Simulation summary

* Ca<sub>3</sub>CdZnAs<sub>2</sub>S<sub>2</sub> in P2<sub>1</sub>/m: r2SCAN+rVV10 theoretical band gap 1.25 eV
* Mg11RuW12O48 in C2: r2SCANh theoretical band gap 1.96 eV
* CsPt<sub>2</sub>Si<sub>2</sub> in Fmmm: DFT-r2SCAN theoretical band gap 0.00 eV
* RbBS<sub>2</sub> in R-3c: DFT-HSE06 theoretical band gap 3.86 eV